| crystal | case | method | remark | reaction energy from the separated reactants to the adsorbed products [eV] |
|---|---|---|---|---|
| clean TiN(100) surface | reaction Mo(CO)6 → Mo(CO)5* + CO* at a full inhibitor layer of 2,2,6,6-tetramethyl-3,5-heptanedione (enol) (bound by Hthd → C11H19O2* + ½ H2; 1.7 per nm²), 1.78 nm² supercell | r2SCAN+rVV10 | not checked against measurements | -0.32 |